First-principles data

r2SCAN gives the (10-10) surface of Cs2ScCoBr6 (space group P-3m1) (6.6 Å film) a magnetic moment of 0.20 μ_B/atom. PBEsol+SOC predicts that Co1 Ge1 (100) (space group No. 62) (thickness t = 5.4 Å) has a magnetic moment of 0.56 μ_B/atom. TASK gives a (100) film of Fe3Ir (about 8 Å thick ({0001} on the underlying hexagonal axes), with Ru for the outermost Fe) a magnetic moment of 0.95 μ_B/atom. SOGGA predicts that Al4 Np1 (space group No. 74) (remark: not the ground state) has a magnetic moment of 0.81 μ_B/atom. r2SCAN gives Cl6 In1 Mg1 V1 (space group No. 149) a magnetic moment of 0.22 μ_B/atom. LDA gives the (110) surface of MgVO3 (space group Cmcm) (14.0 Å film) a magnetic moment of 0.20 μ_B/atom. HSE06 predicts that Ag1 Au1 O16 P4 Rh2 (space group No. 12) has a magnetic moment of 0.00 μ_B/atom. TASK predicts that F6 K1 Rh1 (space group No. 166) has a magnetic moment of 0.25 μ_B/atom. r²SCAN+SOC predicts that Al3 Co1 (0001) (space group No. 194) (thickness t = 3.7 Å) has a magnetic moment of 0.16 μ_B/atom. PBEsol predicts that Eu1 F7 Sn1 (100) (space group No. 4) (thickness t = 11.8 Å) has a magnetic moment of 0.67 μ_B/atom. HSE06 gives Co5 Fe1 (10-10) (space group No. 189) (thickness t = 14.8 Å) (remark: doubtful: the cells may be in different spin or electronic states, so their differences needn't come from the stated change) a magnetic moment of 2.08 μ_B/atom. PBEsol gives Bi2 Gd2 O3 S3 (space group No. 8) a magnetic moment of 1.40 μ_B/atom. HISS gives Co2 Fe1 (space group No. 12) a magnetic moment of 2.27 μ_B/atom. WC predicts that La1 O4 Sr1 V1 (space group No. 63) has a magnetic moment of 0.28 μ_B/atom. rev-vdW-DF2 predicts that the (111) surface of L12 Mn3Sb (space group Pm-3m) (8.7 Å film) has a magnetic moment of 2.03 μ_B/atom. r2SCAN predicts that A-Gd2O3 (11-20) (thickness t = 3.7 Å) has a magnetic moment of 2.80 μ_B/atom. PBEsol gives Co1 Rh1 Sn1 Ti1 (110) (space group No. 216) (thickness t = 6.5 Å) (remark: not the ground state) a magnetic moment of 0.00 μ_B/atom. r2SCAN predicts that a thin film exposing the (110) face of Mg2 Ti1 Zr1 (~8 Å thick, outermost Mg replaced by Li) has a magnetic moment of 0.36 μ_B/atom. r2SCAN predicts that Co10 Cr1 W1 (space group No. 8) (remark: doubtful) has a magnetic moment of 1.16 μ_B/atom. LDA gives half-Heusler ErAuSn a magnetic moment of 0.87 μ_B/atom. PBEsol predicts that the (100) surface of Ru4Ir4Co (space group I4/mmm) (8.0 Å film) has a magnetic moment of 0.14 μ_B/atom. r2SCAN predicts that In2 Ir1 O6 (space group No. 136) has a magnetic moment of 0.12 μ_B/atom. HISS predicts that Cs1 Se2 Sm1 (space group No. 166) has a magnetic moment of 1.25 μ_B/atom. vdW-DF2 predicts that a thin film exposing the (10-10) face of Ge2 Mn3 Si1 Zr3 (approximately 11 Å thick, indexed in the unit cell of the ordered structure) has a magnetic moment of 0.72 μ_B/atom.